Computed values

| Compound | Case | Theory | Remark | Result |
|---|---|---|---|---|
| amorphous In-Zn oxide (In:Zn = 1:5) | In atom (neighbours O at 2.09, 2.09, 2.10, 2.19 and 2.51 Å; nearest metal Zn at 3.16 Å; 4.92 Å from the defect) at an O vacancy (charge +1; the missing O was bonded to 2 In and 2 Zn; nearest metals In at 2.0 Å, Zn at 2.1 Å, In at 2.5 Å, Zn at 2.6 Å and Zn at 3.4 Å) | LAK on r2SCAN geometries | a learned potential made the glass; it may ionize in a larger cell; this form is never the stable one in HSE06 | l = 0 component of the spin population in the atom's PAW augmentation sphere 0.003 electrons; atomic p spin population (PAW sphere) 0.001 electrons; l = 2 spin population in the atom's PAW augmentation sphere 0.000 electrons |
| pristine AlN(11-20) | neutral Ga atom on Al's site, in-plane supercell area of 1.07 nm² | r2SCAN+rVV10 | its k-points omit Γ, so the gap may be too wide | calculated gap of the thin slab with its surface states (with Ga in the third atomic layer) 4.06 eV; calculated gap of the thin slab with its surface states (with Ga in the fourth atomic layer) 4.03 eV |
| wurtzite GaN with In on 16.7% of the cation sites | (0001) film at +2% biaxial strain, one quasi-random Ga40In8N48 cell, single domain | r²SCAN | not checked against measurements | e33 piezoelectric coefficient 1.09 C m⁻²; e31 piezoelectric coefficient -0.25 C m⁻²; e15 piezoelectric coefficient -0.20 C m⁻²; thin-film piezoelectric stress constant e31,f (clamped) -0.55 C m⁻² |
| a shorted capacitor of polar (Pca21) Hf0.5Zr0.5O2 (001) between Mo(110) electrodes | 8 cation planes thick, ordered alloy, bcc Mo strained to fit the film, abrupt single-domain model, polarization counted from cubic fluorite, with 1/2 F added for each outermost cation at its top interface, polarized away from the top interface, at the interface that the polarization points away from | r2SCAN+rVV10 | not checked against measurements | N$_{contacts}$/A for O(film)–Mo(electrode) 18.9 per nm²; min. contact length (film O to electrode Mo) 2.09 Å; average O(film)–Mo(electrode) contact distance 2.18 Å; N$_{contacts}$/A for F(film)–Mo(electrode) 3.8 per nm²; min. contact length (film F to electrode Mo) 2.19 Å; average F(film)–Mo(electrode) contact distance 2.31 Å |
| clean tungsten (110) surface | reaction Ru(EtCp)2 → C14H17Ru* + H* (by C-H scission; Ru(EtCp)2 = bis(ethylcyclopentadienyl)ruthenium) at a full inhibitor layer of bis(dimethylamino)dimethylsilane (bound by SiMe2(NMe2)2 → SiC4H12N* + C2H6N*; 1.3 per nm²), A = 1.48 nm² per cell | optB88-vdW//r2SCAN+rVV10 | not checked against measurements; the inhibitors move aside, over an unknown barrier | reaction energy from the separated reactants to the adsorbed products -0.15 eV |
| TiN(100) (clean surface) | reaction CHO2* → CHO* + O* at a full inhibitor layer of HCOOH (bound by HCOOH → CHO2* + ½ H2; 5.6 per nm²), A = 1.78 nm² per cell | transition-state theory on rev-vdW-DF2//r2SCAN+rVV10 | r2SCAN+rVV10 missed its lab check on layers' densities and losses; the product can fall back, so it assumes a further step that takes 1 s; the products may lie far above their lowest places; with estimated vibrations | log10 of the net turnover frequency in s⁻¹ at 150 °C, neglecting competing reactions -26.9; log10 of the net turnover frequency in s⁻¹ at 250 °C, neglecting competing reactions -21.8; log10 of the net turnover frequency in s⁻¹ at 350 °C, neglecting competing reactions -18.4; log10 of the net turnover frequency in s⁻¹ at 450 °C, neglecting competing reactions -15.9 |
| GaN (P63mc) at a doping level of 1.2×10²¹ cm⁻³ (2.78% substitution of Ga by Be) | periodic dopants in charge state q = 0, undoped lattice parameters from r2SCAN | r²SCAN | not checked against measurements | SOC correction to E$_{V}$ − E$_{F}$ in a rigid-band model of the pristine host at equal hole density 0.002 eV |
| (0001)-oriented wurtzite Al$_{0.75}$Sc$_{0.25}$N between short-circuited silicon-terminated NiSi$_{2}$(111) electrodes | 8 cation planes thick, ordered alloy with zigzag chains of the rarer cation, fluorite-type NiSi2 strained to fit the film, abrupt single-domain model, planes counted from the interface that the polarization points away from | r2SCAN+rVV10 | not checked against measurements | DOS at the Fermi level in cation layer 7 0.0024 per eV per cation; DOS at the Fermi level in cation layer 8 0.019 per eV per cation |